Relaxed structures from a DFT study of these cases:
- H2 adsorbed on amorphous MoO3 with 4.1 OH per nm² (a model of molybdenum's native oxide), carrying the product of Ru(chd)(CO)3 → Ru(chd)(CO)2* + CO
- the reaction Ru(chd)(CO)2* + H2 → Ru(chd)(CO)2(H2) (which leaves the surface) on amorphous MoO3 with 4.1 OH per nm² (a model of molybdenum's native oxide), carrying the product of Ru(chd)(CO)3 → Ru(chd)(CO)2* + CO
- the reaction Ru(chd)(CO)2* + H2 → RuH(CO)2(chd·H)* on amorphous MoO3 with 4.1 OH per nm² (a model of molybdenum's native oxide), carrying the product of Ru(chd)(CO)3 → Ru(chd)(CO)2* + CO
- the reaction Ru(chd)(CO)2* + H2 → RuH(chd)(CO)2* + H* (with that H on an atom that held the fragment) on amorphous MoO3 with 4.1 OH per nm² (a model of molybdenum's native oxide), carrying the product of Ru(chd)(CO)3 → Ru(chd)(CO)2* + CO
- the reaction Ru(chd)(CO)2* + H2 → Ru(chd)(CO)(H2)* + CO on amorphous MoO3 with 4.1 OH per nm² (a model of molybdenum's native oxide), carrying the product of Ru(chd)(CO)3 → Ru(chd)(CO)2* + CO

They can include metastable forms and reference structures, such as a clean host or a free molecule. Learned potentials proposed many of the starting structures, and made any amorphous part.

A slab (C8H14Mo24O77Ru), relaxed in r2SCAN+rVV10 with the first 43 atoms held:
124
Lattice="13 0 0 -6.5 11.2583 0 0 0 30" pbc="T T F"
O -2.151 4.494 6
O -0.95 9.185 7.229
O 8.567 1.091 7.396
Mo -2.117 4.834 7.626
O -1.539 6.527 7.747
O 6.435 5.624 7.984
O 9.152 5.327 8.115
O -0.499 4.087 8.322
O 10.257 3.019 8.43
O 5.813 8.746 8.506
O 2.169 2.164 8.592
O 3.189 4.625 8.637
Mo -1.074 8.255 8.609
O 0.763 7.199 8.722
Mo 8.963 1.84 8.828
O 2.924 8.847 8.979
O 7.749 3.328 9.081
Mo 7.602 5.463 9.164
O -2.623 8.65 9.317
O 4.824 2.537 9.488
Mo 2.947 3.269 9.6
O 0.022 9.267 9.84
O 9.829 0.616 9.915
O -0.38 1.605 9.937
O 7.693 7.056 9.885
Mo 1.635 8.255 9.87
Mo -0.291 3.282 9.985
O -5.095 9.765 10.029
O 7.378 1.193 10.089
Mo 6.277 8.704 10.109
O -2.503 11.09 10.23
Mo 6.331 2.698 10.397
O 1.331 3.843 10.587
O 6.424 4.612 10.554
O -1.199 6.78 10.633
O 5.244 7.024 10.683
O 5.21 9.742 10.908
Mo -3.538 9.984 10.949
O 9.081 5.018 10.977
O -1.529 3.874 11.064
O 2.178 7.141 11.236
O 3.85 4.557 11.278
O 2.118 9.838 11.312
O 3.05 2.057 11.457
Mo 9.034 0.252 11.63
O 9.099 2.448 11.698
Mo 4.904 5.765 11.892
O -2.726 8.58 11.975
O 5.963 2.439 12.05
Mo 9.695 4.039 12.264
Mo -1.512 7.237 12.257
O -4.088 10.896 12.348
O 7.108 8.256 12.388
O 10.334 0.195 12.674
O 7.553 0.529 12.838
O 0.154 7.767 12.752
O -2.133 5.748 12.94
O 0.852 2.007 13.006
Mo 2.771 1.691 13.135
O 6.092 5.136 13.118
O 3.901 6.684 13.077
Mo 1.951 7.12 13.196
O 11.112 3.1 13.512
O 4.536 0.737 13.622
O 8.604 4.386 13.604
O 3.289 3.101 13.897
O 1.475 5.658 13.885
Mo 6.29 1.14 13.999
Mo 7.073 8.376 14.125
Mo -0.5 2.268 14.243
O -1.876 8.015 14.436
O 2.207 8.296 14.42
O 6.613 2.805 14.61
O 5.662 9.286 14.679
Mo 6.904 4.703 14.84
O -4.496 9.146 14.773
O 2.148 0.758 14.913
O 7.166 6.73 14.886
H -2.244 10.728 14.92
O 11.995 0.754 14.952
H 2.843 9.588 15.017
O 6.591 0.188 15.346
O 3.317 10.386 15.395
O 0.124 3.262 15.484
H 2.381 4.564 15.819
O -2.457 10.372 15.808
H -0.776 4.687 15.853
O 5.518 4.826 15.901
H 8.545 6.849 15.951
Mo -2.438 8.363 16.028
O -1.499 5.319 16.072
H 3.056 6.94 16.149
O 8.141 4.582 16.213
Mo 4.89 10.429 16.304
O -3.576 6.836 16.392
Mo -4.368 11.043 16.415
O 10.331 2.915 16.698
O -6.087 10.644 16.654
Mo 9.968 4.587 16.847
C 2.508 4.98 16.811
C 2.862 6.328 17.022
O -1.138 8.107 17.04
H 10.771 1.432 17.218
O 4.847 9.056 17.265
O -3.793 9.306 17.384
O 10.989 0.495 17.493
O 2.496 0.887 17.627
Ru 4.56 4.885 17.635
H -4.472 8.784 17.825
H 2.385 3.065 17.879
C 2.55 4.132 17.955
H 1.409 7.443 18.073
C 2.419 7.06 18.262
C 5.583 3.496 18.424
H 3.053 7.933 18.414
O 9.96 4.918 18.495
C 5.444 6.212 18.651
O 6.173 2.669 18.951
C 2.968 4.776 19.162
O 5.918 6.995 19.34
C 2.434 6.148 19.497
H 1.424 6.026 19.905
H 3.166 4.129 20.011
H 3.033 6.59 20.295

A slab (C8H16Mo24O77Ru), relaxed in r2SCAN+rVV10 with the first 43 atoms held:
126
Lattice="13 0 0 -6.5 11.2583 0 0 0 30" pbc="T T F"
O -2.151 4.494 6
O -0.95 9.185 7.229
O 8.567 1.091 7.396
Mo -2.117 4.834 7.626
O -1.539 6.527 7.747
O 6.435 5.624 7.984
O 9.152 5.327 8.115
O -0.499 4.087 8.322
O 10.257 3.019 8.43
O 5.813 8.746 8.506
O 2.169 2.164 8.592
O 3.189 4.625 8.637
Mo -1.074 8.255 8.609
O 0.763 7.199 8.722
Mo 8.963 1.84 8.828
O 2.924 8.847 8.979
O 7.749 3.328 9.081
Mo 7.602 5.463 9.164
O -2.623 8.65 9.317
O 4.824 2.537 9.488
Mo 2.947 3.269 9.6
O 0.022 9.267 9.84
O 9.829 0.616 9.915
O -0.38 1.605 9.937
O 7.693 7.056 9.885
Mo 1.635 8.255 9.87
Mo -0.291 3.282 9.985
O -5.095 9.765 10.029
O 7.378 1.193 10.089
Mo 6.277 8.704 10.109
O -2.503 11.09 10.23
Mo 6.331 2.698 10.397
O 1.331 3.843 10.587
O 6.424 4.612 10.554
O -1.199 6.78 10.633
O 5.244 7.024 10.683
O 5.21 9.742 10.908
Mo -3.538 9.984 10.949
O 9.081 5.018 10.977
O -1.529 3.874 11.064
O 2.178 7.141 11.236
O 3.85 4.557 11.278
O 2.118 9.838 11.312
O 3.054 2.044 11.432
Mo 9.041 0.262 11.64
O 9.099 2.44 11.7
Mo 4.922 5.753 11.874
O -2.704 8.6 11.979
O 5.967 2.434 12.054
Mo 9.699 4.039 12.261
Mo -1.503 7.237 12.258
O 7.14 8.295 12.378
O -4.096 10.902 12.351
O 10.347 0.199 12.678
O 0.166 7.729 12.776
O 7.576 0.551 12.879
O -2.144 5.758 12.945
O 0.843 1.957 13.003
Mo 2.771 1.665 13.1
O 6.129 5.143 13.101
O 3.908 6.657 13.079
Mo 1.97 7.058 13.192
O 11.131 3.081 13.519
O 4.493 0.729 13.634
O 8.614 4.357 13.628
O 1.478 5.557 13.791
O 3.264 3.097 13.871
Mo 6.274 1.131 14.011
Mo 7.118 8.389 14.116
Mo -0.503 2.222 14.243
O -1.87 8.039 14.448
O 2.201 8.168 14.493
O 6.554 2.827 14.643
O 5.685 9.26 14.713
Mo 6.895 4.671 14.797
O 7.25 6.743 14.82
O -4.469 9.181 14.8
H -2.256 10.754 14.949
O 11.973 0.712 14.954
O 2.142 0.778 14.951
H 2.841 9.471 15.008
O 6.533 0.247 15.414
O 3.309 10.276 15.396
O 0.134 3.212 15.492
H 3.721 3.281 15.746
H -0.855 4.617 15.802
H 1.947 4.919 15.808
O 5.464 5.042 15.823
O -2.458 10.395 15.841
H 8.572 6.839 15.88
O -1.544 5.274 16.048
Mo -2.444 8.377 16.035
O 8.113 4.592 16.24
Mo 4.882 10.368 16.292
H 3.616 2.782 16.378
O -3.579 6.855 16.386
Mo -4.373 11.049 16.434
H 2.956 7.063 16.47
O 10.295 2.889 16.728
O -6.089 10.644 16.686
Mo 9.915 4.564 16.847
C 2.207 5.113 16.842
O -1.152 8.11 17.062
H 10.74 1.397 17.176
C 2.71 6.33 17.231
Ru 4.283 4.214 17.288
O 4.848 9.02 17.302
O -3.8 9.315 17.415
O 10.955 0.457 17.451
H 1.719 3.078 17.535
O 2.51 0.909 17.647
C 2.107 4.046 17.823
H -4.508 8.768 17.771
C 5.358 2.807 17.896
O 5.979 1.935 18.288
C 5.226 5.377 18.443
O 9.914 4.919 18.497
C 2.689 6.791 18.65
H 1.794 7.421 18.725
H 3.525 7.467 18.834
C 2.615 4.272 19.088
O 5.844 6.057 19.112
C 2.631 5.65 19.689
H 2.684 3.429 19.768
H 1.707 5.721 20.272
H 3.438 5.744 20.417

A slab (C8H16Mo24O77Ru, net moment 2 μB), relaxed in r2SCAN+rVV10 with the first 43 atoms held:
126
Lattice="13 0 0 -6.5 11.2583 0 0 0 30" pbc="T T F"
O -2.151 4.494 6
O -0.95 9.185 7.229
O 8.567 1.091 7.396
Mo -2.117 4.834 7.626
O -1.539 6.527 7.747
O 6.435 5.624 7.984
O 9.152 5.327 8.115
O -0.499 4.087 8.322
O 10.257 3.019 8.43
O 5.813 8.746 8.506
O 2.169 2.164 8.592
O 3.189 4.625 8.637
Mo -1.074 8.255 8.609
O 0.763 7.199 8.722
Mo 8.963 1.84 8.828
O 2.924 8.847 8.979
O 7.749 3.328 9.081
Mo 7.602 5.463 9.164
O -2.623 8.65 9.317
O 4.824 2.537 9.488
Mo 2.947 3.269 9.6
O 0.022 9.267 9.84
O 9.829 0.616 9.915
O -0.38 1.605 9.937
O 7.693 7.056 9.885
Mo 1.635 8.255 9.87
Mo -0.291 3.282 9.985
O -5.095 9.765 10.029
O 7.378 1.193 10.089
Mo 6.277 8.704 10.109
O -2.503 11.09 10.23
Mo 6.331 2.698 10.397
O 1.331 3.843 10.587
O 6.424 4.612 10.554
O -1.199 6.78 10.633
O 5.244 7.024 10.683
O 5.21 9.742 10.908
Mo -3.538 9.984 10.949
O 9.081 5.018 10.977
O -1.529 3.874 11.064
O 2.178 7.141 11.236
O 3.85 4.557 11.278
O 2.118 9.838 11.312
O 3.047 2.038 11.436
Mo 9.037 0.253 11.633
O 9.113 2.451 11.685
Mo 4.907 5.763 11.893
O -2.703 8.598 11.979
O 5.972 2.433 12.053
Mo 9.694 4.041 12.263
Mo -1.504 7.235 12.259
O 7.165 8.309 12.389
O -4.089 10.902 12.354
O 10.347 0.193 12.667
O 0.161 7.741 12.764
O 7.589 0.565 12.862
O -2.136 5.748 12.942
O 0.838 1.945 12.995
Mo 2.768 1.665 13.103
O 6.117 5.16 13.061
O 3.888 6.676 13.101
Mo 1.966 7.063 13.199
O 11.12 3.075 13.523
O 4.506 0.763 13.627
O 8.595 4.367 13.606
O 1.455 5.57 13.804
O 3.236 3.116 13.857
Mo 6.284 1.146 14.007
Mo 7.127 8.394 14.127
Mo -0.506 2.215 14.237
O -1.883 8.024 14.459
O 2.17 8.178 14.498
O 6.524 2.769 14.695
O 5.685 9.257 14.707
Mo 6.907 4.726 14.831
O -4.469 9.201 14.807
O 2.149 0.781 14.945
O 7.268 6.757 14.867
O 11.976 0.705 14.951
H 2.829 9.488 15.021
H -2.225 10.741 14.96
O 6.543 0.126 15.323
O 3.308 10.284 15.405
O 0.146 3.204 15.477
H 3.612 3.338 15.697
H -0.871 4.616 15.793
H 1.827 4.959 15.835
O 5.408 5.034 15.774
O -2.449 10.394 15.848
H 8.584 6.845 15.943
O -1.558 5.262 16.063
Mo -2.431 8.37 16.055
H 3.502 2.841 16.335
O 8.178 4.524 16.263
Mo 4.887 10.364 16.295
O -3.569 6.873 16.449
Mo -4.365 11.052 16.431
H 2.866 7.095 16.472
O -6.078 10.643 16.681
O 10.377 2.845 16.806
Mo 9.932 4.514 16.9
C 2.128 5.145 16.86
O -1.123 8.116 17.066
H 10.771 1.404 17.209
Ru 4.213 4.245 17.232
C 2.651 6.357 17.238
O 4.856 9.005 17.292
O -3.784 9.332 17.427
O 10.977 0.442 17.46
O 2.513 0.923 17.637
H 1.672 3.103 17.557
C 5.288 2.813 17.795
C 2.075 4.068 17.834
H -4.486 8.781 17.788
O 5.91 1.932 18.16
C 5.197 5.401 18.368
O 9.905 4.901 18.545
C 2.685 6.81 18.659
H 1.797 7.446 18.767
H 3.53 7.481 18.816
O 5.851 6.069 19.011
C 2.643 4.288 19.078
H 2.742 3.441 19.749
C 2.656 5.663 19.69
H 1.741 5.718 20.289
H 3.475 5.76 20.404

A slab (C8H16Mo24O77Ru), relaxed in r2SCAN+rVV10 with the first 43 atoms held:
126
Lattice="13 0 0 -6.5 11.2583 0 0 0 30" pbc="T T F"
O -2.151 4.494 6
O -0.95 9.185 7.229
O 8.567 1.091 7.396
Mo -2.117 4.834 7.626
O -1.539 6.527 7.747
O 6.435 5.624 7.984
O 9.152 5.327 8.115
O -0.499 4.087 8.322
O 10.257 3.019 8.43
O 5.813 8.746 8.506
O 2.169 2.164 8.592
O 3.189 4.625 8.637
Mo -1.074 8.255 8.609
O 0.763 7.199 8.722
Mo 8.963 1.84 8.828
O 2.924 8.847 8.979
O 7.749 3.328 9.081
Mo 7.602 5.463 9.164
O -2.623 8.65 9.317
O 4.824 2.537 9.488
Mo 2.947 3.269 9.6
O 0.022 9.267 9.84
O 9.829 0.616 9.915
O -0.38 1.605 9.937
O 7.693 7.056 9.885
Mo 1.635 8.255 9.87
Mo -0.291 3.282 9.985
O -5.095 9.765 10.029
O 7.378 1.193 10.089
Mo 6.277 8.704 10.109
O -2.503 11.09 10.23
Mo 6.331 2.698 10.397
O 1.331 3.843 10.587
O 6.424 4.612 10.554
O -1.199 6.78 10.633
O 5.244 7.024 10.683
O 5.21 9.742 10.908
Mo -3.538 9.984 10.949
O 9.081 5.018 10.977
O -1.529 3.874 11.064
O 2.178 7.141 11.236
O 3.85 4.557 11.278
O 2.118 9.838 11.312
O 3.05 2.057 11.457
Mo 9.033 0.253 11.63
O 9.098 2.449 11.698
Mo 4.904 5.765 11.891
O 5.962 2.439 12.05
O -2.725 8.58 11.975
Mo 9.695 4.038 12.264
Mo -1.513 7.236 12.257
O -4.088 10.896 12.348
O 7.108 8.256 12.388
O 10.333 0.196 12.674
O 7.552 0.529 12.838
O 0.154 7.764 12.753
O -2.134 5.747 12.94
O 0.851 2.007 13.005
Mo 2.771 1.691 13.135
O 6.094 5.136 13.116
O 3.902 6.684 13.077
Mo 1.951 7.119 13.197
O 11.112 3.1 13.512
O 4.535 0.737 13.623
O 8.605 4.384 13.604
O 3.288 3.101 13.897
O 1.477 5.656 13.886
Mo 6.289 1.14 14
Mo 7.072 8.377 14.124
Mo -0.5 2.269 14.243
O -1.876 8.016 14.436
O 2.207 8.294 14.421
O 6.612 2.805 14.609
O 5.661 9.287 14.677
Mo 6.904 4.703 14.838
O -4.497 9.146 14.773
O 2.145 0.758 14.914
O 7.164 6.73 14.885
H -2.245 10.729 14.921
O 11.994 0.755 14.951
H 2.842 9.589 15.014
O 6.591 0.188 15.347
O 3.316 10.388 15.39
O 0.124 3.262 15.484
H 2.383 4.563 15.835
O -2.459 10.372 15.81
H -0.777 4.687 15.855
O 5.517 4.826 15.896
H 8.543 6.849 15.95
Mo -2.44 8.364 16.028
O -1.5 5.319 16.073
O 8.139 4.583 16.212
H 3.045 6.943 16.16
Mo 4.887 10.429 16.301
O -3.577 6.836 16.391
Mo -4.371 11.043 16.415
O 10.328 2.915 16.698
O -6.09 10.643 16.654
Mo 9.966 4.588 16.847
C 2.513 4.979 16.826
C 2.861 6.329 17.035
O -1.141 8.108 17.041
H 10.766 1.431 17.218
O 4.841 9.056 17.261
O -3.796 9.306 17.384
O 10.985 0.495 17.491
O 2.493 0.886 17.628
Ru 4.572 4.894 17.638
H -4.476 8.784 17.824
H 2.403 3.064 17.895
C 2.567 4.131 17.97
H 1.407 7.432 18.097
C 2.422 7.058 18.278
C 5.606 3.518 18.43
H 3.05 7.937 18.424
O 9.957 4.918 18.495
C 5.456 6.232 18.641
O 6.203 2.699 18.964
C 2.99 4.777 19.174
O 5.932 7.023 19.319
C 2.454 6.147 19.514
H 1.45 6.023 19.934
H 3.198 4.132 20.021
H 3.062 6.592 20.304
H 5.703 4.306 21.547
H 5.475 5.007 21.632

A slab (C8H16Mo24O77Ru), relaxed in r2SCAN+rVV10 with the first 43 atoms held:
126
Lattice="13 0 0 -6.5 11.2583 0 0 0 30" pbc="T T F"
O -2.151 4.494 6
O -0.95 9.185 7.229
O 8.567 1.091 7.396
Mo -2.117 4.834 7.626
O -1.539 6.527 7.747
O 6.435 5.624 7.984
O 9.152 5.327 8.115
O -0.499 4.087 8.322
O 10.257 3.019 8.43
O 5.813 8.746 8.506
O 2.169 2.164 8.592
O 3.189 4.625 8.637
Mo -1.074 8.255 8.609
O 0.763 7.199 8.722
Mo 8.963 1.84 8.828
O 2.924 8.847 8.979
O 7.749 3.328 9.081
Mo 7.602 5.463 9.164
O -2.623 8.65 9.317
O 4.824 2.537 9.488
Mo 2.947 3.269 9.6
O 0.022 9.267 9.84
O 9.829 0.616 9.915
O -0.38 1.605 9.937
O 7.693 7.056 9.885
Mo 1.635 8.255 9.87
Mo -0.291 3.282 9.985
O -5.095 9.765 10.029
O 7.378 1.193 10.089
Mo 6.277 8.704 10.109
O -2.503 11.09 10.23
Mo 6.331 2.698 10.397
O 1.331 3.843 10.587
O 6.424 4.612 10.554
O -1.199 6.78 10.633
O 5.244 7.024 10.683
O 5.21 9.742 10.908
Mo -3.538 9.984 10.949
O 9.081 5.018 10.977
O -1.529 3.874 11.064
O 2.178 7.141 11.236
O 3.85 4.557 11.278
O 2.118 9.838 11.312
O 3.049 2.056 11.457
Mo 9.034 0.248 11.626
O 9.099 2.45 11.697
Mo 4.902 5.765 11.896
O -2.74 8.573 11.969
O 5.968 2.438 12.052
Mo 9.698 4.037 12.262
Mo -1.514 7.242 12.255
O -4.084 10.9 12.348
O 7.054 8.268 12.409
O 10.331 0.193 12.673
O 0.15 7.784 12.739
O 7.547 0.515 12.831
O -2.131 5.753 12.942
O 0.856 2.03 13
Mo 2.761 1.692 13.135
O 6.087 5.121 13.122
O 3.896 6.675 13.084
Mo 1.944 7.135 13.199
O 11.117 3.115 13.504
O 4.546 0.732 13.62
O 8.614 4.39 13.599
O 3.31 3.092 13.894
O 1.449 5.687 13.905
Mo 6.292 1.133 13.992
Mo 7.038 8.373 14.147
Mo -0.494 2.288 14.247
O -1.876 8.05 14.425
O 2.198 8.332 14.397
O 6.628 2.797 14.615
O -4.527 9.157 14.762
O 5.628 9.249 14.751
O 2.133 0.762 14.908
O 12.001 0.769 14.939
Mo 6.901 4.694 14.851
O 7.171 6.713 14.882
H -2.261 10.756 14.92
H 2.839 9.632 15.026
O 6.59 0.173 15.333
O 3.311 10.425 15.407
O 0.133 3.278 15.487
H 3.123 4.885 15.636
H -0.723 4.737 15.834
O -2.475 10.396 15.807
O 5.548 4.839 15.908
O -1.448 5.371 16.046
H 8.551 6.857 15.962
Mo -2.439 8.393 16.019
O 8.163 4.607 16.189
H 3.376 7.287 16.178
Mo 4.869 10.478 16.346
O -3.55 6.836 16.361
Mo -4.39 11.052 16.418
O 10.363 2.965 16.6
C 2.858 5.255 16.62
O -6.114 10.661 16.663
Mo 10.011 4.636 16.802
C 3.039 6.615 16.957
O -1.134 8.153 17.027
H 10.778 1.52 17.166
H 2.621 3.289 17.435
O 4.77 9.163 17.373
O -3.827 9.299 17.358
O 10.979 0.591 17.48
O 2.475 0.901 17.62
C 2.61 4.349 17.664
Ru 4.746 5.292 17.75
H 1.672 8.073 17.668
H 0.408 6.107 17.841
H -4.514 8.761 17.776
C 6.109 6.549 18.078
C 2.214 7.213 18.077
O 6.945 7.308 18.305
O 10.024 4.914 18.457
C 1.193 6.196 18.599
C 5.488 3.932 18.845
C 1.766 4.795 18.842
H 0.937 4.084 18.934
H 2.841 7.609 18.877
H 4.201 5.819 19.133
H 0.714 6.571 19.505
O 5.889 3.149 19.575
H 2.311 4.737 19.784

A slab (C8H16Mo24O77Ru), relaxed in r2SCAN+rVV10 with the first 43 atoms held:
126
Lattice="13 0 0 -6.5 11.2583 0 0 0 30" pbc="T T F"
O -2.151 4.494 6
O -0.95 9.185 7.229
O 8.567 1.091 7.396
Mo -2.117 4.834 7.626
O -1.539 6.527 7.747
O 6.435 5.624 7.984
O 9.152 5.327 8.115
O -0.499 4.087 8.322
O 10.257 3.019 8.43
O 5.813 8.746 8.506
O 2.169 2.164 8.592
O 3.189 4.625 8.637
Mo -1.074 8.255 8.609
O 0.763 7.199 8.722
Mo 8.963 1.84 8.828
O 2.924 8.847 8.979
O 7.749 3.328 9.081
Mo 7.602 5.463 9.164
O -2.623 8.65 9.317
O 4.824 2.537 9.488
Mo 2.947 3.269 9.6
O 0.022 9.267 9.84
O 9.829 0.616 9.915
O -0.38 1.605 9.937
O 7.693 7.056 9.885
Mo 1.635 8.255 9.87
Mo -0.291 3.282 9.985
O -5.095 9.765 10.029
O 7.378 1.193 10.089
Mo 6.277 8.704 10.109
O -2.503 11.09 10.23
Mo 6.331 2.698 10.397
O 1.331 3.843 10.587
O 6.424 4.612 10.554
O -1.199 6.78 10.633
O 5.244 7.024 10.683
O 5.21 9.742 10.908
Mo -3.538 9.984 10.949
O 9.081 5.018 10.977
O -1.529 3.874 11.064
O 2.178 7.141 11.236
O 3.85 4.557 11.278
O 2.118 9.838 11.312
O 3.056 2.061 11.46
Mo 9.037 0.269 11.641
O 9.086 2.429 11.707
Mo 4.918 5.759 11.879
O 5.943 2.428 12.045
O -2.727 8.577 11.976
Mo 9.708 4.037 12.253
Mo -1.51 7.239 12.256
O -4.098 10.889 12.348
O 7.067 8.251 12.43
O 10.334 0.198 12.692
O 7.541 0.514 12.847
O 0.164 7.74 12.786
O 0.829 1.971 12.984
O -2.144 5.765 12.951
Mo 2.776 1.687 13.133
O 6.141 5.147 13.09
O 3.925 6.674 13.077
Mo 1.964 7.103 13.187
O 11.115 3.078 13.504
O 8.613 4.353 13.626
O 4.484 0.747 13.66
O 3.212 3.114 13.913
O 1.517 5.622 13.858
Mo 6.284 1.116 14.01
Mo -0.507 2.233 14.219
Mo 7.036 8.372 14.164
O -1.883 8.077 14.439
O 2.251 8.227 14.465
O 6.687 2.787 14.557
Mo 6.956 4.666 14.77
O -4.527 9.138 14.82
O 5.615 9.26 14.759
O 2.072 0.755 14.924
O 7.116 6.73 14.921
H -2.292 10.81 14.934
O 11.974 0.727 14.955
H 2.849 9.586 14.982
O 6.575 0.212 15.394
O 3.283 10.389 15.398
O 0.099 3.251 15.456
H -0.877 4.627 15.764
O 5.477 4.683 15.831
O -2.505 10.428 15.818
H 8.542 6.865 15.906
O -1.536 5.308 16.037
Mo -2.472 8.422 16.019
H 1.967 4.261 16.141
H 3.93 6.544 16.1
H 1.51 6.674 16.083
O 8.108 4.601 16.268
Mo 4.849 10.468 16.315
O -3.585 6.873 16.362
Mo -4.417 11.078 16.438
H 4.281 7.14 16.491
O 10.3 2.947 16.75
O -6.136 10.648 16.709
Mo 9.92 4.622 16.854
C 2.178 4.879 17.007
O -1.18 8.149 17.05
C 1.538 6.218 17.071
H 10.725 1.512 17.193
H 0.478 6.024 17.29
O 4.736 9.121 17.339
O -3.811 9.357 17.413
O 10.931 0.56 17.46
Ru 4.826 5.622 17.484
O 2.447 0.963 17.619
H 2.476 8.108 17.632
H -4.508 8.812 17.798
C 6.175 6.82 17.913
C 2.894 4.351 18.048
H 3.127 3.291 18.069
C 2.134 7.187 18.108
O 7.022 7.503 18.275
C 5.822 4.351 18.45
O 9.926 5.009 18.496
H 1.355 7.503 18.811
O 6.438 3.577 19.008
C 3.228 6.595 18.954
C 3.345 5.224 19.123
H 3.673 7.249 19.695
H 3.807 4.8 20.006

A slab (C8H16Mo24O77Ru, net moment 2 μB), relaxed in r2SCAN+rVV10 with the first 43 atoms held:
126
Lattice="13 0 0 -6.5 11.2583 0 0 0 30" pbc="T T F"
O -2.151 4.494 6
O -0.95 9.185 7.229
O 8.567 1.091 7.396
Mo -2.117 4.834 7.626
O -1.539 6.527 7.747
O 6.435 5.624 7.984
O 9.152 5.327 8.115
O -0.499 4.087 8.322
O 10.257 3.019 8.43
O 5.813 8.746 8.506
O 2.169 2.164 8.592
O 3.189 4.625 8.637
Mo -1.074 8.255 8.609
O 0.763 7.199 8.722
Mo 8.963 1.84 8.828
O 2.924 8.847 8.979
O 7.749 3.328 9.081
Mo 7.602 5.463 9.164
O -2.623 8.65 9.317
O 4.824 2.537 9.488
Mo 2.947 3.269 9.6
O 0.022 9.267 9.84
O 9.829 0.616 9.915
O -0.38 1.605 9.937
O 7.693 7.056 9.885
Mo 1.635 8.255 9.87
Mo -0.291 3.282 9.985
O -5.095 9.765 10.029
O 7.378 1.193 10.089
Mo 6.277 8.704 10.109
O -2.503 11.09 10.23
Mo 6.331 2.698 10.397
O 1.331 3.843 10.587
O 6.424 4.612 10.554
O -1.199 6.78 10.633
O 5.244 7.024 10.683
O 5.21 9.742 10.908
Mo -3.538 9.984 10.949
O 9.081 5.018 10.977
O -1.529 3.874 11.064
O 2.178 7.141 11.236
O 3.85 4.557 11.278
O 2.118 9.838 11.312
O 3.051 2.063 11.467
Mo 9.034 0.251 11.63
O 9.099 2.452 11.7
Mo 4.914 5.761 11.885
O 5.962 2.426 12.048
O -2.708 8.589 11.977
Mo 9.697 4.043 12.263
Mo -1.502 7.238 12.258
O -4.095 10.891 12.347
O 7.106 8.263 12.429
O 10.339 0.196 12.671
O 7.562 0.515 12.833
O 0.164 7.741 12.775
O -2.132 5.752 12.945
O 0.822 1.969 12.983
Mo 2.773 1.689 13.139
O 6.13 5.18 13.068
O 3.902 6.68 13.101
Mo 1.981 7.087 13.2
O 11.102 3.075 13.51
O 8.605 4.383 13.615
O 4.494 0.774 13.651
O 3.194 3.122 13.916
O 1.486 5.613 13.858
Mo 6.294 1.115 14.003
Mo -0.513 2.229 14.219
Mo 7.044 8.376 14.162
O -1.899 8.055 14.455
O 2.211 8.221 14.483
O 6.665 2.721 14.626
O 5.615 9.261 14.725
Mo 6.922 4.71 14.804
O -4.532 9.156 14.828
O 11.97 0.716 14.943
O 2.073 0.753 14.918
H -2.276 10.789 14.948
O 7.123 6.745 14.96
H 2.829 9.584 14.986
O 6.548 0.092 15.317
O 3.274 10.39 15.384
O 0.101 3.236 15.459
H -0.919 4.611 15.783
O 5.422 4.705 15.799
O -2.507 10.422 15.828
H 8.545 6.868 15.964
Mo -2.468 8.409 16.042
H 2.02 4.272 16.088
O -1.576 5.281 16.075
H 3.9 6.561 16.116
H 1.481 6.672 16.058
O 8.162 4.554 16.297
Mo 4.84 10.464 16.305
O -3.587 6.893 16.428
Mo -4.422 11.073 16.432
H 4.258 7.143 16.529
O -6.14 10.643 16.698
O 10.351 2.894 16.879
Mo 9.904 4.567 16.932
C 2.189 4.88 16.971
C 1.516 6.204 17.039
O -1.164 8.154 17.062
H 10.718 1.521 17.235
H 0.462 5.972 17.251
O 4.735 9.086 17.294
O -3.811 9.366 17.427
O 10.928 0.533 17.456
Ru 4.733 5.584 17.487
O 2.437 0.965 17.611
H 2.427 8.096 17.626
H -4.503 8.816 17.81
C 6.127 6.741 17.936
C 2.842 4.332 18.048
H 3.055 3.268 18.078
C 2.082 7.172 18.092
O 6.98 7.412 18.296
C 5.702 4.25 18.407
O 9.869 4.999 18.566
H 1.289 7.477 18.784
O 6.31 3.444 18.924
C 3.168 6.578 18.948
C 3.272 5.205 19.13
H 3.616 7.234 19.686
H 3.721 4.784 20.02
